DFT results

crystal & symmetry & functional & WF [eV] \\
\hline
(0001)-oriented TiW$_{4}$C$_{5}$ surface & R-3m, rhombohedral & DFT (r2SCAN) & 3.1 \\
(10-12)-oriented Hf$_{3}$Mo$_{2}$Si$_{3}$ surface & P6$_{3}$/mcm, hexagonal & DFT (r2SCAN) & 4.1 \\